We ran rVV10 on monoclinic Ga2I3Br (No. 5) and found that its crystal density is 4.275 g/cm^3, its mean nearest-neighbour distance is 2.562 Å, its unit-cell edge length a is 10.53 Å, its unit cell dimension b is 8.416 Å, its c is 5.340 Å and its β angle of the conventional unit cell is 99.77 deg.
We ran DFT (r2SCAN) on monoclinic PbBiO2F (No. 11) (uniaxial [001] strain of +0.75%) and found that its unit-cell edge length a is 6.534 Å, its unit cell dimension b is 3.848 Å, its c is 7.865 Å, its crystal density is 8.504 g/cm^3, its mean nearest-neighbour distance is 2.354 Å and its shortest O nearest-neighbour distance is 2.263 Å.
When tetragonal Hf4IrAu (No. 123) is calculated with DFT (r2SCAN), the E_f is -0.61 eV atom⁻¹.
When In3Al2N4As (R3m) is calculated with rVV10, the calculated energy gap is 0.00 eV.
We ran rev-vdW-DF2 on cubic Co3Al (No. 225) and found that its magnetic moment per atom is 0.95 Bohr magnetons per atom.
When Hf2CuAl (Amm2) is calculated with LDA (VWN), the DOS within ~0.2 eV of EF is 1.058 states/eV per atom and the mean Fermi velocity ⟨vF⟩ is 2.676 10⁵ m/s.
We ran DFT-PBEsol on Sr2TiO3F2 (P4/nmm) and found that its E_f is -3.44 eV atom⁻¹.
When rhombohedral YTlTe2 (No. 166) is calculated with hybrid DFT (HSE06), the V/N is 34.9 Å³ per atom.
We ran DFT-PBEsol on orthorhombic MgHg2SSe2 (No. 36) and found that its calculated energy gap is 0.33 eV.
We ran DFT (r2SCAN) on WHfS4 (P-6m2) and found that its DOS within ~0.2 eV of EF is 0.191 states/eV per atom.
When Pb2AlNbO6 (Fm-3m) is calculated with DFT-PBEsol, the lowest Γ-point phonon frequency excluding acoustic modes (imaginary reported as negative) is 15.83 cm⁻¹, the mean electronic dielectric constant ε∞ is 6.857, the static refractive index n(0) averaged over directions is 2.619 and the optical birefringence (extraordinary minus ordinary) is 0.000.
We ran DFT-PBEsol on Al2Te2S (P1) (remark: doubtful) and found that its mean electronic dielectric constant ε∞ is 8.113 and its static refractive index n(0) averaged over directions is 2.848.
We ran hybrid DFT (HSE06) on tetragonal In3Ga2Al2As7 (No. 119) and found that its V/N is 25.2 Å³ per atom.
When monoclinic Pb2SnI6 (No. 12) is calculated with DFT (LDA), the E_f is -1.04 eV atom⁻¹.
When tetragonal NiGa2Se4 (No. 82) is calculated with DFT (LDA), the calculated energy gap is 0.00 eV.
We ran DFT (r2SCAN) on tetragonal CdZn2S3 (No. 119) ((001) biaxial strain, ε = +1.5%) and found that its lattice thermal conductivity at 300 K, averaged over x, y and z is 11.48 W m⁻¹ K⁻¹, its phonon thermal conductivity perpendicular to the c-axis at 300 K is 12.70 W m⁻¹ K⁻¹ and its Tr(κL)/3 at 300 K with zero isotopic mass variance is 12.16 W m⁻¹ K⁻¹.